CsSnI2Br perovskite in P4/mmm, [100] axis strained uniaxially by -2% / PET-OMat-S (machine-learned potential) / E_strained − E_unstrained: 2.387 meV atom⁻¹ / uniaxial stress (tension positive): -0.834 GPa
MnFePtNi in Pmmm, +3% uniaxial strain along [001], other dimensions held / MACE-MPA-0 (machine-learned potential) / E_strained − E_unstrained: 8.625 meV atom⁻¹ / uniaxial stress (tension positive): 6.946 GPa
orthorhombic ordered Sn0.5Ge0.5O2 in Cmmm, under uniaxial strain of +3% in the [001] direction, other dimensions fixed / PET-MAD-S 1.6 (machine-learned potential) / E_strained − E_unstrained: 12.99 meV atom⁻¹ / uniaxial stress (tension positive): 12.48 GPa
tetragonal ordered Mg0.75Zn0.25O in P4/mmm, [001] axis strained uniaxially by -1.2% / GGA-PBE / E_strained − E_unstrained: 0.987 meV atom⁻¹ / uniaxial stress (tension positive): -2.569 GPa
monoclinic titanium orthosilicate (TiSiO4) in P2, under uniaxial strain of +3% in the [001] direction, other dimensions fixed / SevenNet-l3i5 (machine-learned potential) / E_strained − E_unstrained: 5.669 meV atom⁻¹ / uniaxial stress (tension positive): 3.626 GPa
monoclinic barium bismuthate in C2/m, strained +2.25% in shear between [100] and [010] / GGA-PBE / E_strained − E_unstrained: 0.997 meV atom⁻¹ / tangential stress: 0.828 GPa
orthorhombic InAl2As2Sb in Imm2, [010] axis strained uniaxially by +0.8% / PET-OMAD-S (machine-learned potential) / E_strained − E_unstrained: 0.363 meV atom⁻¹ / uniaxial stress (tension positive): 0.577 GPa
orthorhombic Ba2OI2 in Ibam, (001) plane strained biaxially by -2.25% / GGA-PBE / E_strained − E_unstrained: 5.976 meV atom⁻¹ / mean in-plane stress (negative in compression): -1.138 GPa